Relaxed structures from a DFT study of the reaction O-SiH2(NHtBu)* + N2O → O-SiH(NHtBu)(OH)* + N2 (oxidant's insertion; following O-H* + SiH2(NHtBu)2 → O-SiH2(NHtBu)* + tBuNH2; the grafted Si is bonded to one O of the surface) on α-cristobalite SiO2(101) with 4.9 single silanols per nm²

They can include metastable forms, forms that only their symmetry keeps from distorting, and reference structures, such as a clean host or a free molecule. Many lattices were held, and may come from another functional. Learned potentials proposed many of the starting structures, and made any amorphous part.

A slab (4 C, 27 H, 1 N, 65 O and 33 Si atoms), relaxed in r2SCAN+rVV10 with the first 40 atoms held:
130
Lattice="12.8567 0 0 -2.0524 12.6918 0 0 0 27.5" pbc="T T F"
H 7.08 2.814 6
H 3.353 5.987 6
H -0.375 9.16 6
H 8.755 12.333 6
H 1.73 0.184 6.474
H 10.859 3.357 6.474
H 7.132 6.53 6.474
H 3.405 9.703 6.474
O 5.86 1.102 7.332
O 2.133 4.275 7.332
O 11.262 7.448 7.332
O 7.535 10.621 7.332
Si 6.589 2.542 7.355
Si 2.862 5.715 7.355
Si -0.866 8.888 7.355
Si 8.264 12.061 7.355
Si 2.254 0.295 7.843
O 9.267 0.518 7.773
Si 11.383 3.467 7.843
O 5.539 3.691 7.773
Si 7.656 6.64 7.843
O 1.812 6.864 7.773
Si 3.929 9.813 7.843
O 10.941 10.037 7.773
O 0 2.816 7.898
O 9.129 5.989 7.898
O 5.402 9.162 7.898
O 1.675 12.335 7.898
Si 5.232 0.017 8.345
O 2.383 1.84 8.29
Si 1.505 3.19 8.345
O 11.512 5.013 8.29
Si 10.634 6.363 8.345
O 7.785 8.186 8.29
Si 6.907 9.536 8.345
O 4.058 11.358 8.29
O 7.806 2.577 8.414
O 4.078 5.75 8.414
O 0.351 8.923 8.414
O 9.481 12.096 8.414
Si 9.109 1.723 8.848
Si 1.644 8.066 8.849
O 10.409 2.679 8.863
Si 5.377 4.889 8.855
O 6.678 5.85 8.866
O 2.958 9.01 8.87
Si 10.781 11.239 8.851
O -0.772 12.192 8.866
O 5.292 0.644 9.829
O 1.561 3.841 9.818
O 10.657 7.017 9.822
O 6.889 10.127 9.852
O 8.95 1.145 10.347
O 5.196 4.282 10.343
O 1.367 7.511 10.338
O 10.577 10.668 10.348
O 0.167 2.107 11.191
O 9.218 5.346 11.222
O 1.892 11.587 11.238
Si 4.662 0.346 11.28
Si 0.92 3.539 11.26
Si 10.027 6.747 11.278
Si 6.328 9.924 11.352
O 5.569 8.504 11.479
O 3.589 1.509 11.614
O -0.131 4.707 11.622
O 9.02 7.943 11.686
O 5.319 11.131 11.724
Si 1.946 7.629 11.842
Si 9.478 1.382 11.86
Si 5.694 4.455 11.876
O 3.416 6.967 11.856
Si -1.707 10.849 11.854
O -0.234 10.213 11.983
O 10.941 0.742 12.094
O 7.183 3.863 12.086
O 9.61 2.949 12.225
Si 12.492 1.094 12.346
Si 8.715 4.288 12.348
O 5.789 6.014 12.275
O 2.101 9.166 12.334
O -1.583 12.407 12.264
O 5.823 0.422 12.405
O 2.085 3.546 12.383
O 11.21 6.727 12.382
Si 4.89 7.35 12.398
O 7.563 10.015 12.395
Si 1.294 10.577 12.366
Si 3.386 2.65 12.747
O 8.429 0.642 12.834
O 4.673 3.627 12.825
Si -0.344 5.845 12.754
O 0.949 6.817 12.831
Si 8.848 9.114 12.79
Si 5.122 12.323 12.805
O 10.148 10.068 12.854
O -0.148 1.807 13.8
O 8.898 4.967 13.821
O 1.44 11.297 13.808
O 4.705 7.793 13.935
H 0.758 1.765 14.142
O 3.03 1.925 14.164
H 9.798 4.944 14.175
O -0.69 5.138 14.182
H 3.333 1.011 14.259
H -0.39 4.227 14.293
O 8.543 8.505 14.269
O 4.971 11.74 14.293
H 8.631 7.553 14.39
H 2.101 10.878 14.443
H 5.367 8.292 14.457
H 3.33 9.217 14.685
H 0.677 9.131 15.343
H 6.855 9.737 15.281
H 1.749 7.717 15.357
N 3.235 9.955 15.389
O 5.928 9.562 15.486
Si 4.768 10.737 15.543
C 1.346 8.531 15.967
C 2.472 9.384 16.546
H 1.231 11.151 16.741
H 3.829 7.713 16.82
H 0.755 8.086 16.772
H 4.862 11.511 16.789
C 3.378 8.511 17.417
C 1.889 10.535 17.361
H 2.675 11.173 17.774
H 4.185 9.101 17.864
H 2.808 8.053 18.23
H 1.303 10.143 18.195

A slab (4 C, 27 H, 1 N, 65 O and 33 Si atoms), relaxed in r2SCAN+rVV10 with the first 40 atoms held:
130
Lattice="12.8567 0 0 -2.0524 12.6918 0 0 0 27.5" pbc="T T F"
H 7.08 2.814 6
H 3.353 5.987 6
H -0.375 9.16 6
H 8.755 12.333 6
H 1.73 0.184 6.474
H 10.859 3.357 6.474
H 7.132 6.53 6.474
H 3.405 9.703 6.474
O 5.86 1.102 7.332
O 2.133 4.275 7.332
O 11.262 7.448 7.332
O 7.535 10.621 7.332
Si 6.589 2.542 7.355
Si 2.862 5.715 7.355
Si -0.866 8.888 7.355
Si 8.264 12.061 7.355
Si 2.254 0.295 7.843
O 9.267 0.518 7.773
Si 11.383 3.467 7.843
O 5.539 3.691 7.773
Si 7.656 6.64 7.843
O 1.812 6.864 7.773
Si 3.929 9.813 7.843
O 10.941 10.037 7.773
O 0 2.816 7.898
O 9.129 5.989 7.898
O 5.402 9.162 7.898
O 1.675 12.335 7.898
Si 5.232 0.017 8.345
O 2.383 1.84 8.29
Si 1.505 3.19 8.345
O 11.512 5.013 8.29
Si 10.634 6.363 8.345
O 7.785 8.186 8.29
Si 6.907 9.536 8.345
O 4.058 11.358 8.29
O 7.806 2.577 8.414
O 4.078 5.75 8.414
O 0.351 8.923 8.414
O 9.481 12.096 8.414
Si 9.109 1.723 8.848
Si 1.643 8.066 8.85
Si 10.778 11.239 8.847
O 10.409 2.679 8.863
Si 5.377 4.892 8.859
O 6.68 5.848 8.866
O 2.958 9.01 8.87
O -0.771 12.189 8.866
O 5.296 0.625 9.841
O 1.556 3.841 9.818
O 10.68 7.013 9.818
O 6.904 10.113 9.858
O 8.947 1.153 10.348
O 1.364 7.508 10.339
O 10.544 10.671 10.339
O 5.189 4.324 10.363
O 0.159 2.106 11.19
O 9.208 5.345 11.201
O 1.861 11.583 11.238
Si 4.662 0.326 11.292
Si 0.911 3.538 11.258
Si 10.02 6.745 11.258
Si 6.323 9.897 11.348
O 5.536 8.487 11.446
O 3.606 1.505 11.625
O -0.14 4.707 11.621
O 9.014 7.954 11.614
O 5.328 11.12 11.701
Si -1.741 10.846 11.842
Si 9.463 1.39 11.865
Si 5.672 4.485 11.904
O 3.387 6.972 11.892
Si 1.917 7.628 11.852
O -0.273 10.193 11.938
O 10.927 0.756 12.103
O 7.165 3.9 12.103
O 9.582 2.958 12.239
Si 12.483 1.094 12.346
Si 8.703 4.308 12.346
O 2.064 9.167 12.344
Si 1.242 10.568 12.347
O -1.6 12.403 12.255
O 5.807 0.357 12.44
O 2.081 3.541 12.376
O 5.749 6.034 12.36
O 11.183 6.721 12.38
Si 4.857 7.382 12.423
O 7.528 9.946 12.43
O 8.41 0.643 12.827
Si 3.379 2.648 12.75
O 4.66 3.631 12.838
Si -0.371 5.84 12.755
O 0.915 6.818 12.837
Si 8.848 9.073 12.774
O 10.112 10.074 12.843
Si 5.135 12.285 12.809
O -0.146 1.805 13.799
O 8.896 5.018 13.806
O 1.333 11.294 13.795
O 4.663 7.92 13.933
H 0.763 1.765 14.136
O 3.01 1.926 14.166
H 9.8 5.004 14.154
O -0.735 5.125 14.173
H 8.599 7.403 14.232
O 8.658 8.367 14.222
H 3.297 1.007 14.262
H -0.42 4.221 14.296
O 5.07 11.657 14.288
H 1.924 10.843 14.439
H 5.32 8.406 14.507
H 3.341 9.149 14.677
O 3.21 9.956 15.21
H 6.779 9.817 15.396
Si 4.624 10.732 15.537
N 5.869 9.551 15.766
H 6.403 6.923 16.02
H 7.873 7.822 16.452
H 4.333 11.599 16.689
C 6.869 7.55 16.785
H 4.137 7.763 16.844
C 6.035 8.801 17.051
C 4.66 8.39 17.57
H 6.961 6.959 17.7
H 7.726 9.997 17.698
H 4.029 9.254 17.797
C 6.747 9.687 18.075
H 6.161 10.584 18.293
H 4.78 7.818 18.493
H 6.904 9.145 19.012

A slab (4 C, 27 H, 1 N, 65 O and 33 Si atoms), relaxed in r2SCAN+rVV10 with the first 40 atoms held:
130
Lattice="12.8567 0 0 -2.0524 12.6918 0 0 0 27.5" pbc="T T F"
H 7.08 2.814 6
H 3.353 5.987 6
H -0.375 9.16 6
H 8.755 12.333 6
H 1.73 0.184 6.474
H 10.859 3.357 6.474
H 7.132 6.53 6.474
H 3.405 9.703 6.474
O 5.86 1.102 7.332
O 2.133 4.275 7.332
O 11.262 7.448 7.332
O 7.535 10.621 7.332
Si 6.589 2.542 7.355
Si 2.862 5.715 7.355
Si -0.866 8.888 7.355
Si 8.264 12.061 7.355
Si 2.254 0.295 7.843
O 9.267 0.518 7.773
Si 11.383 3.467 7.843
O 5.539 3.691 7.773
Si 7.656 6.64 7.843
O 1.812 6.864 7.773
Si 3.929 9.813 7.843
O 10.941 10.037 7.773
O 0 2.816 7.898
O 9.129 5.989 7.898
O 5.402 9.162 7.898
O 1.675 12.335 7.898
Si 5.232 0.017 8.345
O 2.383 1.84 8.29
Si 1.505 3.19 8.345
O 11.512 5.013 8.29
Si 10.634 6.363 8.345
O 7.785 8.186 8.29
Si 6.907 9.536 8.345
O 4.058 11.358 8.29
O 7.806 2.577 8.414
O 4.078 5.75 8.414
O 0.351 8.923 8.414
O 9.481 12.096 8.414
Si 9.11 1.722 8.849
Si 5.38 4.893 8.85
Si 1.65 8.063 8.849
O 10.409 2.679 8.864
O 6.68 5.852 8.864
O 2.952 9.022 8.868
Si 10.774 11.237 8.85
O -0.772 12.186 8.869
O 5.228 0.626 9.841
O 1.55 3.829 9.826
O 10.688 7.023 9.813
O 6.899 10.177 9.831
O 5.209 4.306 10.345
O 1.464 7.443 10.33
O 10.513 10.666 10.337
O 8.947 1.151 10.351
O 0.187 2.104 11.245
O 9.234 5.339 11.185
Si 10.02 6.752 11.249
Si 4.617 0.419 11.321
Si 0.915 3.551 11.278
O 5.469 8.555 11.306
Si 6.283 9.957 11.306
O 1.765 11.705 11.383
O -0.146 4.723 11.621
O 8.992 7.943 11.597
O 3.621 1.642 11.67
O 5.304 11.175 11.706
Si 11.074 10.812 11.847
Si 9.478 1.386 11.865
Si 5.724 4.537 11.864
Si 1.958 7.642 11.858
O -0.315 10.15 11.916
O 10.939 0.747 12.095
O 7.194 3.912 12.101
O 3.432 7.026 12.098
O 9.609 2.954 12.228
O 5.854 6.11 12.208
O 2.081 9.21 12.215
Si 8.737 4.307 12.337
O -1.617 12.363 12.277
O 5.821 0.473 12.398
Si 12.492 1.071 12.374
O 2.069 3.61 12.411
O 11.179 6.746 12.378
Si 4.963 7.446 12.375
O 7.48 9.948 12.392
Si 1.184 10.549 12.36
Si -0.366 5.872 12.743
O 8.429 0.652 12.843
Si 3.41 2.789 12.801
O 4.682 3.789 12.846
O 0.915 6.858 12.819
Si 8.776 9.055 12.755
O 10.068 10.027 12.846
Si 5.107 12.352 12.804
O -0.154 1.751 13.841
O 8.953 5.015 13.793
O 5.107 8.037 13.89
O 1.237 11.015 13.91
H 9.855 4.968 14.142
H 0.737 1.683 14.214
O -0.722 5.182 14.177
H 6.014 8.185 14.197
O 8.422 8.318 14.164
O 3.101 2.16 14.262
H 8.71 7.401 14.259
O 4.92 11.746 14.284
H -0.337 4.316 14.353
H 1.93 10.509 14.458
H 3.806 1.696 14.744
H 1.941 12.38 14.846
H 3.835 9.475 14.881
H 2.541 7.511 15.347
H 1.061 8.489 15.341
O 4.707 0.075 15.397
N 3.24 10.083 15.447
Si 3.887 11.69 15.544
C 1.884 8.13 15.967
C 2.663 9.298 16.573
H 0.93 10.599 16.738
H 1.464 7.496 16.752
H 4.61 12.042 16.775
H 4.462 8.132 16.885
C 1.725 10.198 17.372
C 3.784 8.765 17.465
H 2.263 11.039 17.822
H 4.363 9.586 17.898
H 1.264 9.629 18.181
H 3.378 8.164 18.284
